As measured, Si (Fd-3m) has a smallest direct gap of 3.4 eV (300 K). diamond cubic Si [Fd-3m] (on the r2SCAN structure) was studied in CAM-B3LYP, where its calculated least direct gap equals 6.02 eV.
rock-salt MnO [Fm-3m] (on the r2SCAN+U structure) was studied in G₀W₀@r2SCAN, where its calculated least direct gap equals 3.27 eV.